Calculated properties

At the HSE06 level, Y₂CuGe₄O₁₂ in P1̄ shows a calculated smallest direct gap of 4.61 eV.

According to HSE06, RbCdPdBr₆ in C2 has a max. abs. magnetic moment per Pd atom (within atomic spheres) of 0.52 μB and a max. abs. magnetic moment per Br atom (within atomic spheres) of 0.15 μB.

According to r2SCAN+rVV10, C₁₄H₁₂BNO₈ in P1̄ has a H–O nearest-neighbor distance of 0.98 Å, a H–N nearest-neighbor distance of 1.06 Å, a C–H nearest-neighbor distance of 1.08 Å, a C–O nearest-neighbor distance of 1.23 Å, a B–O nearest-neighbor distance of 1.35 Å and a minimum C–C interatomic distance of 1.38 Å.

At the r2SCAN level, Ga3Ge in P4/mmm shows a Ga 4s PDOS at EF (states/eV/Ga atom) of 0.11, a Ga 4p PDOS at EF (states/eV/Ga atom) of 0.24, a Ge 4s PDOS at EF (states/eV/Ge atom) of 0.063 and a Ge 4p PDOS at EF (states/eV/Ge atom) of 0.40.